Computed values

According to a learned potential, Sb1 Se4 Te1 (space group P2/m) has a MLIP-relaxed energy of the most stable alternative polymorph from a structure search relative to the MLIP-relaxed crystal of -12 meV per atom.